compound & space group & system & functional & density of states within about 0.4 eV of the Fermi level [states/eV per atom] \\
\hline
Al1 Na1 Si1 & P4/nmm, tetragonal & Ge on the Si site, on 1 of 8 sublattice sites & r2SCAN meta-GGA & 0.111 \\
Al2 Y3 Zn9 & C2/m, monoclinic & neutral Y monovacancy (17-fold site), cell size N_atoms = 28 & WC & 0.496 \\
Cl6 Cs1 Tc1 & R-3m, rhombohedral & - & rMS-RPBEl & 0.917 \\
ordered Sn4As3Se0.5S0.5 & Immm, orthorhombic & - & DFT-LDA & 0.441 \\